Simulation summary

compound & symmetry & case & method & remark & DOS near E$_{F}$ (about ±0.4 eV) [states/eV per atom] \\
\hline
GaIr$_{4}$TiZn$_{2}$ & P4/mmm & Nb$_{\mathrm{Ti}}$, 1 in 4 & DFT (PBEsol) & - & 0.187 \\
hcp Al & P6$_{3}$/mmc & - & HSE06 hybrid DFT & - & 0.361 \\
NbS$_{10}$Sn$_{3}$Ti & P3m1 & - & rVV10 & - & 0.265 \\
InMg$_{9}$Sn$_{2}$ & P4/mmm & - & HSE06 hybrid DFT & doubtful & 0.305 \\